Calculated properties

At the DFT-r2SCAN level, silver replacing palladium in Cs₂PdF₆ (#225) (site fraction 1/4) shows a theoretical widest gap near the Fermi level of 1.247 eV and a theoretical gap between filled and empty levels of 0.000 eV.

According to DFT-r2SCAN, a monoclinic cobalt monogermanide(110) slab (10.6 Å thick film) has a work function of 4.83 eV.

According to PET-MAD-S 1.6 (machine-learned potential), AlIn₃P₂Sb₂ (#42) has a longitudinal speed of sound in a polycrystal of 4.292 km/s, a transverse speed of sound in a polycrystal of 2.325 km/s and an elastic Debye temperature of 252.6 K.

At the PET-MAD-S 1.6 (machine-learned potential) level, the (100) surface of Pt2GeSi (Pmma) (5.0 Å film) shows a surface energy of 0.65 J/m².

Experimentally, TaC (phase not stated) has a mean surface energy of 1.29 J/m² (1373 K). According to DFT-PBEsol, a rock-salt tantalum carbide(001) slab (#225) (6.7 Å thick film) has a surface energy of 1.84 J/m².

According to rVV10, Cd2SSe (P3m1) has a theoretical band gap of 0.53 eV.

At the DFT-PBE level, GaAl₃PAs₃ (#160) shows a lattice constant a of 4.015 Å and a lattice constant c of 39.33 Å.

According to PBE+D3(BJ), a 2D slab of aluminum chloride (AlCl₃) (#12) (2-layer slab) (remark: doubtful) has a mean electron effective mass of 1.29 electron masses.

At the DFT-PBEsol level, a (110)-oriented slab of gallium antimonide (GaSb) (around 9 angstroms thick, outermost antimony swapped out for arsenic) shows an electron affinity of 4.09 eV.

At the r²SCAN+rVV10 level, an YScN₂(110) slab (#123) (4.7 Å thick film) shows an ionization potential of 3.03 eV.

According to DFT-PBEsol, a HfTaNbC₃(010) slab (#44) (9.0 Å thick film) has a density of states within about 0.2 eV of the Fermi level of 0.230 states/eV per atom.

At the DFT-PBE level, the (100) surface of Ni2CuSn (Ama2) (8.5 Å film) shows a density of states within about 0.2 eV of the Fermi level of 0.746 states/eV per atom.

According to revPBE+D3(BJ), a neutral Al vacancy (site 4 of 6) in Al6As5Sb (P3m1) (36-atom cell, from the pure elements) (remark: doubtful: it includes the strain energy of another functional's geometry) has a formation energy of 3.61 eV.

At the r²SCAN+D3(BJ) level, a CsCl-type LiAg(110) slab (4.4 Å thick film) shows a density of states within about 0.2 eV of the Fermi level of 0.313 states/eV per atom.

Measurements on bulk CuInSe2 (chalcopyrite, I-42d) find a band gap of 1.04 eV (300 K). At the PBE+D3 level, the (100) face of copper indium diselenide (CuInSe₂) (#31) (8.3 Å thick film) shows a theoretical band gap of 0.43 eV.

At the HSE06@PBE level, the (010) surface of Ga2AsN (Cm) (10.7 Å film) shows a theoretical smallest direct gap of 2.194 eV.